Computed values

SrCaNH (Imma)
functional: LDA
formation enthalpy: -0.95 eV/atom

TaFe4Al3 (P4/mmm)
functional: r2SCAN
formation enthalpy: -0.14 eV/atom

rhombohedral Cl2Mg2Te (R-3m, rhombohedral)
functional: MACE-MPA-0+D3(BJ) (machine-learned potential)
formation enthalpy: -1.49 eV/atom

trigonal Mo3Ta4W2 (P-3m1, trigonal)
functional: HSE06
remark: doubtful: it includes the strain energy of another functional's geometry
formation enthalpy: -0.16 eV/atom

ScSbSeTe2 (C2/m)
functional: MS1
remark: doubtful: it includes the strain energy of another functional's geometry
formation enthalpy: -0.84 eV/atom

orthorhombic Al8Cu2Ni2Ru3W (Fmmm, orthorhombic)
functional: r2SCAN
formation enthalpy: -0.46 eV/atom

monoclinic NbCl4 (niobium tetrachloride) (C2/m, monoclinic)
functional: PET-MAD-S 1.6 (machine-learned potential)
remark: doubtful: it includes the strain energy of another functional's geometry
formation enthalpy: -1.55 eV/atom
lab value: formation enthalpy -694.5 kJ/mol (298 K)

hexagonal InPtTi (P-62m, hexagonal)
functional: AM05
remark: doubtful: it includes the strain energy of another functional's geometry
formation enthalpy: -0.59 eV/atom